DFT results

| Compound | System | Method | Remark | Energy change from the stoichiometric interface (relative to F2 at 0 K, uncorrected) [eV per F added] |
|---|---|---|---|---|
| MFM capacitor at V = 0 (film: Pca21 ZrO2 (001), both electrodes: Mo (110)) | 8 cation planes thick, bcc Mo strained to fit the film, abrupt single-domain model, polarization counted from cubic fluorite, with 1/2 F added for each outermost cation at its top interface, polarized toward the top interface | LDA on r2SCAN+rVV10 geometries | not checked against measurements; includes any change in the interface's reconstruction | -4.29 |